First-principles data

Q: What does r2SCAN+rVV10 give for RbPb2AsBr2 (P-6m2)?
A: The θD from elastic constants is 155.3 K.

Task: estimate the revTPSS result for a 2D form of GeCrTe3.
Answer: magnetization M 0.60 μ_B/atom